DFT results

When a Si atom (in SiH2; bonded to 2 H, and to O and Al of the surface) of reacted SiH2 (turned into H3OSi (with OH from the slab, on Al)) on Al₂O₃ (amorphous, 7.2 surface OH per nm²) (at a coverage of 0.90/nm²) is calculated with r2SCAN ΔSCF on r2SCAN+rVV10 geometries (remark: not checked against measurements; one small patch, and a learned potential made the glass; the surface is metastable, as it has a lower form; other products may be lower), the Si 2p3/2 CLS relative to Si coordinated to 2 H in an isolated SiH₂ molecule is -2.85 eV, the ΔBE_initial(Si 2p3/2) vs. Si bonded to 2 H in SiH₂(g) is -0.98 eV and the screening term in ΔE_B(Si 2p3/2) relative to Si bound to 2 H in SiH₂(g) is -1.87 eV.

We ran r2SCAN ΔSCF on r2SCAN+rVV10 geometries on a Si atom (in CH3Cl2Si; bonded to C and 2 Cl, and to Ni of the surface) of reacted SiMeCl3 (split into CH3Cl2Si (on Ni) and Cl (on Al and Ni)) on bare NiAl(110) (coverage 1.08 per nm²) (remark: not checked against measurements; other products may be lower) and found that its core-level Si 2p3/2 binding-energy shift (relative to Si bonded to C and 3 Cl in gaseous SiMeCl3, after adding the adsorbate-free surface's work function) is -3.26 eV, its initial-state part of the Si 2p3/2 shift (relative to Si bonded to C and 3 Cl in gaseous SiMeCl3, after adding the adsorbate-free surface's work function) is -0.49 eV and its final-state (screening) part of the Si 2p3/2 shift (relative to Si bonded to C and 3 Cl in gaseous SiMeCl3, after adding the adsorbate-free surface's work function) is -2.77 eV.

We ran PBEsol ΔSCF on r2SCAN+rVV10 geometries on a Si atom (in a molecule with no bond to the surface; bonded to 3 O and C) of intact adsorbed (3-aminopropyl)triethoxysilane on α-cristobalite SiO₂(101) with 4.9 Q³ silanols/nm² (at a coverage of 0.61/nm²) (remark: not checked against measurements) and found that its core-level Si 2p3/2 binding-energy shift (relative to Si bonded to 3 O and C in gaseous APTES) is 0.34 eV.

When a Si atom (in C4H12N2Si; bonded to 2 N, and to O and Ru of the surface) of reacted SiH2(NMe2)2 (split into C4H12N2Si (on O and Ru) and 2 × H (on Ru)) on Ru(0001), with a quarter layer of O in hcp hollows (2×2) (coverage 0.99 per nm²) is calculated with RPBE ΔSCF on r2SCAN+rVV10 geometries (remark: not checked against measurements; other products may be lower), the core-level Si 2p3/2 binding-energy shift (relative to Si bonded to 2 H and 2 N in gaseous SiH2(NMe2)2, after adding the adsorbate-free surface's work function) is -0.79 eV.

When a Si atom (in C4H13N2Si; bonded to H and 2 N, and to Si of the surface) of reacted SiH(NMe2)3 (split into C4H13N2Si (on Si) and C2H6N (on Si)) on p(2×2) asymmetric-dimer reconstruction of clean Si(100) (at a coverage of 0.85/nm²) is calculated with HSE06 ΔSCF on r2SCAN+rVV10 geometries (remark: not checked against measurements; other products may be lower), the core-level Si 2p3/2 binding-energy shift (relative to Si bonded to H and 3 N in gaseous SiH(NMe2)3) is 0.08 eV.

We ran r2SCAN ΔSCF on r2SCAN+rVV10 geometries on a Si atom (in C3H9Si; bonded to 3 C, and to O of the surface) of the adsorbed product of the step O-H* + SiMe3(NMe2) → O-SiMe3* + HNMe2 on 4H-SiC(0001), with one OH on each top Si atom (coverage 1.02 per nm²) (remark: not checked against measurements; an idealized termination; the product may have lower forms) and found that its E_B(Si 2p3/2) − E_B(Si 2p3/2, Si bonded to N and 3 C in SiMe3(NMe2) gas) is -0.10 eV, its initial-state part of the Si 2p3/2 shift (relative to Si bonded to N and 3 C in gaseous SiMe3(NMe2)) is 0.89 eV and its final-state (screening) part of the Si 2p3/2 shift (relative to Si bonded to N and 3 C in gaseous SiMe3(NMe2)) is -0.99 eV.

We ran PBEsol ΔSCF on r2SCAN+rVV10 geometries on a Si atom (bonded to 4 F, and to Si of the surface) of intact adsorbed SiF4 on bare C54-TiSi2(001) (coverage 0.64 per nm²) (remark: not checked against measurements; the thin slab distorts; the surface is metastable, as it has a lower form; a bond of the surface opens) and found that its shift in Si 2p3/2 core ionisation energy (binding energy plus adsorbate-free surface work function) relative to silicon attached to 4 F in SiF₄ gas is -5.10 eV.

When a Si atom (bonded to 3 H and N, and to O of the surface) of intact adsorbed trisilylamine on clean amorphous InGaZnO₄ (at a coverage of 0.86/nm²) is calculated with HSE06 ΔSCF on r2SCAN+rVV10 geometries (remark: not checked against measurements; one small patch, and a learned potential made the glass; at best metastable, as a reacted form is lower), the Si 2p3/2 CLS (reference: Si bonded to 3 H and N in SiH₃(NSi₂H₆) gas) is -0.24 eV.

We ran r2SCAN ΔSCF on r2SCAN+rVV10 geometries on a Si atom (in Cl2Si; bonded to 2 Cl, and to N and Si of the surface) of reacted SiCl2 (turned into Cl2H2NSi (with NH2 from the slab, on Si)) on Si₃N₄(0001) (β phase, NH₂: 6.0 nm⁻², NH: 6.0 nm⁻²) (at a coverage of 0.67/nm²) (remark: not checked against measurements; other products may be lower) and found that its Si 2p3/2 CLS relative to Si coordinated to 2 Cl in an isolated SiCl₂ molecule is -3.40 eV, its ΔBE_initial(Si 2p3/2) vs. Si bonded to 2 Cl in SiCl₂(g) is -1.54 eV and its screening term in ΔE_B(Si 2p3/2) relative to Si bound to 2 Cl in SiCl₂(g) is -1.86 eV.

When a Si atom (in H4NSi3; bonded to H and N, and to 2 Ru and 2 Al of the surface) of reacted trisilylamine (split into H4NSi3 (on Al and Ru) and 5 × H (on Ru)) on clean RuAl(110) (at a coverage of 1.00/nm²) is calculated with r2SCAN ΔSCF on r2SCAN+rVV10 geometries (remark: not checked against measurements; other products may be lower), the Si 2p3/2 binding energy plus the adsorbate-free surface's work function, minus the 2p3/2 binding energy of Si bonded to 3 H and N in gaseous SiH₃(NSi₂H₆) is -2.98 eV, the initial-state part of the Si 2p3/2 shift (relative to Si bonded to 3 H and N in gaseous SiH3(NSi2H6), after adding the adsorbate-free surface's work function) is 0.38 eV and the final-state (screening) part of the Si 2p3/2 shift (relative to Si bonded to 3 H and N in gaseous SiH3(NSi2H6), after adding the adsorbate-free surface's work function) is -3.36 eV.

We ran PBEsol ΔSCF on r2SCAN+rVV10 geometries on a Si atom (bonded to 3 N and H) of intact adsorbed SiH(NMe2)3 on Ir(111) surface with a 1/4 ML (2×2) oxygen overlayer in fcc hollow sites (at a coverage of 0.98/nm²) (remark: not checked against measurements; at best metastable, as a reacted form is lower) and found that its core-level Si 2p3/2 binding-energy shift (relative to Si bonded to H and 3 N in gaseous SiH(NMe2)3, after adding the adsorbate-free surface's work function) is 0.53 eV.

When a Si atom (in C3H9Si; bonded to 3 C, and to O of the surface) of the adsorbed product of the step O-H* + SiMe3(NMe2) → O-SiMe3* + HNMe2 on hydroxylated monoclinic HfO₂(1̄11) surface (2.3 terminal OH/nm², 2.3 bridging OH/nm²) (at a coverage of 0.76/nm²) is calculated with PBEsol ΔSCF on r2SCAN+rVV10 geometries (remark: not checked against measurements; the product may have lower forms), the E_B(Si 2p3/2) − E_B(Si 2p3/2, Si bonded to N and 3 C in SiMe3(NMe2) gas) is 0.02 eV.

When a Si atom (in Cl3Si; bonded to 3 Cl, and to F of the surface) of reacted SiCl4 (split into Cl3Si (on F) and Cl (on Al)) on partially F-terminated AlN(0001) (three F to every four top Al atoms) (at a coverage of 1.00/nm²) is calculated with HSE06 ΔSCF on r2SCAN+rVV10 geometries (remark: not checked against measurements; the slab has an unscreened polarization field; other products may be lower), the Si 2p3/2 CLS relative to Si coordinated to 4 Cl in an isolated SiCl₄ molecule is 0.79 eV.

When a Si atom (bonded to 3 C and Cl) of intact adsorbed SiMe3Cl on adsorbate-free W(110) (at a coverage of 0.88/nm²) is calculated with r2SCAN ΔSCF on r2SCAN+rVV10 geometries (remark: not checked against measurements; at best metastable, as a reacted form is lower; a charge-transfer final state, so the main line may lie higher), the chemical shift of the silicon 2p3/2 binding energy relative to Si with 3 C and one Cl as neighbours in chlorotrimethylsilane vapour, with the surface's pre-adsorption work function added is -0.58 eV and the final-state (screening) part of the Si 2p3/2 shift (relative to Si bonded to 3 C and Cl in gaseous SiMe3Cl, after adding the adsorbate-free surface's work function) is -2.03 eV.

We ran PBEsol ΔSCF on r2SCAN+rVV10 geometries on a Si atom (in H9NSi3; bonded to 2 H and N, and to N of the surface) of reacted trisilylamine (rearranged) on clean TiN(100) (at a coverage of 0.86/nm²) (remark: not checked against measurements; other products may be lower) and found that its Si 2p3/2 binding energy plus the adsorbate-free surface's work function, minus the 2p3/2 binding energy of Si bonded to 3 H and N in gaseous SiH₃(NSi₂H₆) is -2.51 eV.

We ran RPBE ΔSCF on r2SCAN+rVV10 geometries on a Si atom (bonded to 3 H and N) of intact adsorbed SiH3(NiPr2) on p(2×1)-O/Mo(110) (0.5 ML, threefold hollow) (at a coverage of 0.89/nm²) (remark: not checked against measurements; at best metastable, as a reacted form is lower) and found that its Si 2p3/2 binding energy plus the adsorbate-free surface's work function, minus the 2p3/2 binding energy of Si bonded to 3 H and N in gaseous SiH₃(NiPr₂) is -0.76 eV.

We ran PBEsol ΔSCF on r2SCAN+rVV10 geometries on a Si atom (in C3H9Si; bonded to 3 C, and to O of the surface) of the adsorbed product of the step O-H* + SiMe3(NMe2) → O-SiMe3* + HNMe2 on (111) facet of MgO, hydroxylated to 13.1 bridging OH per nm² (at a coverage of 1.09/nm²) (remark: not checked against measurements; the product may have lower forms) and found that its E_B(Si 2p3/2) − E_B(Si 2p3/2, Si bonded to N and 3 C in SiMe3(NMe2) gas) is -1.73 eV.

We ran r2SCAN ΔSCF on r2SCAN+rVV10 geometries on a Si atom (in SiH3; bonded to 3 H, and to Co of the surface) of reacted SiH4 (split into SiH3 (on Co) and H (on Co and Si)) on bare CoSi2(111), ending in a Si-Co-Si trilayer (coverage 0.91 per nm²) (remark: not checked against measurements; other products may be lower) and found that its shift in Si 2p3/2 core ionisation energy (binding energy plus adsorbate-free surface work function) relative to silicon attached to 4 H in SiH₄ gas is -2.69 eV, its initial-state component of the Si 2p3/2 XPS chemical shift with respect to Si coordinated by 4 H in gaseous SiH₄, after addition of the adsorbate-free substrate's work function is 0.50 eV and its Si 2p3/2 binding-energy shift due to final-state effects, relative to silicon bonded to 4 hydrogen atoms in gaseous SiH₄, after adding the work function of the surface without adsorbates is -3.19 eV.

We ran PBEsol ΔSCF on r2SCAN+rVV10 geometries on a Si atom (in C3H9Si; bonded to 3 C, and to N of the surface) of reacted SiHMe3 (split into C3H9Si (on N) and H (on Ta)) on bare cubic TaN(100), distorted (coverage 0.65 per nm²) (remark: not checked against measurements; the thin slab distorts; the surface is metastable, as it has a lower form; the slab is probably too thin, so it may be 0.4 eV off; other products may be lower) and found that its core-level Si 2p3/2 binding-energy shift (relative to Si bonded to H and 3 C in gaseous SiHMe3, after adding the adsorbate-free surface's work function) is -1.29 eV.

We ran r2SCAN ΔSCF on r2SCAN+rVV10 geometries on a Si atom (in CH3Cl2Si; bonded to C and 2 Cl, and to Cu of the surface) of reacted SiMeCl3 (split into CH3Cl2Si (on Cu) and Cl (on Cu)) on adsorbate-free Cu(111) (at a coverage of 1.14/nm²) (remark: not checked against measurements; other products may be lower) and found that its core-level Si 2p3/2 binding-energy shift (relative to Si bonded to C and 3 Cl in gaseous SiMeCl3, after adding the adsorbate-free surface's work function) is -3.43 eV, its initial-state part of the Si 2p3/2 shift (relative to Si bonded to C and 3 Cl in gaseous SiMeCl3, after adding the adsorbate-free surface's work function) is -0.61 eV and its final-state (screening) part of the Si 2p3/2 shift (relative to Si bonded to C and 3 Cl in gaseous SiMeCl3, after adding the adsorbate-free surface's work function) is -2.82 eV.

When a Si atom (bonded to N and 3 C) of intact adsorbed SiMe3(NMe2) on hydroxyl-covered monoclinic ZrO₂(1̄11) with a bridging OH density of 4.5 × 10¹⁴ cm⁻² (at a coverage of 0.75/nm²) is calculated with PBEsol ΔSCF on r2SCAN+rVV10 geometries (remark: not checked against measurements; a bond of the surface opens), the E_B(Si 2p3/2) − E_B(Si 2p3/2, Si bonded to N and 3 C in SiMe3(NMe2) gas) is -0.28 eV.

We ran PBEsol ΔSCF on r2SCAN+rVV10 geometries on a Si atom (in C3H9Si; bonded to 3 C, and to O of the surface) of the adsorbed product of the step O-H* + SiMe3(NMe2) → O-SiMe3* + HNMe2 on hydroxyl-terminated bixbyite Y₂O₃(111) with 3.1 bridging OH groups per square nanometer (at a coverage of 0.52/nm²) (remark: not checked against measurements; the product may have lower forms) and found that its E_B(Si 2p3/2) − E_B(Si 2p3/2, Si bonded to N and 3 C in SiMe3(NMe2) gas) is -1.00 eV.

We ran RPBE ΔSCF on r2SCAN+rVV10 geometries on a Si atom (bonded to O and 3 C) of intact adsorbed SiMe3(OMe) on bare NiSi(010), in the setting Pnma, whose b is the shortest axis (coverage 0.89 per nm²) (remark: not checked against measurements; the thin slab distorts; the surface is metastable, as it has a lower form; the hole is probably overscreened in this small cell) and found that its core-level Si 2p3/2 binding-energy shift (relative to Si bonded to O and 3 C in gaseous SiMe3(OMe), after adding the adsorbate-free surface's work function) is 0.40 eV.

When a Si atom (in C3H9Si; bonded to 3 C, and to O of the surface) of the adsorbed product of the step SiMe3(NMe2) → SiMe3* + NMe2* on bare rutile TiO2(110) (coverage 0.87 per nm²) is calculated with HSE06 ΔSCF on r2SCAN+rVV10 geometries (remark: not checked against measurements; the product may have lower forms), the E_B(Si 2p3/2) − E_B(Si 2p3/2, Si bonded to N and 3 C in SiMe3(NMe2) gas) is 0.55 eV.

We ran PBEsol ΔSCF on r2SCAN+rVV10 geometries on a Si atom (in C2H6Si; bonded to 2 C, and to 3 Rh of the surface) of reacted SiMe3Cl (split into C2H6Si (on Rh), CH3 (on Rh) and Cl (on Rh)) on adsorbate-free Rh(111) (at a coverage of 1.01/nm²) (remark: not checked against measurements; other products may be lower) and found that its chemical shift of the silicon 2p3/2 binding energy relative to Si with 3 C and one Cl as neighbours in chlorotrimethylsilane vapour, with the surface's pre-adsorption work function added is -2.25 eV.